Simulation summary

TlPbYBr6 [P-31c] / HSE06 / computed band gap 4.32 eV
GeNiTe4 [P2/m] / r2SCAN+rVV10 / mean Bader charge (Ni) 0.13 e / mean Bader charge (Ge) 0.40 e / mean Bader charge (Te) -0.13 e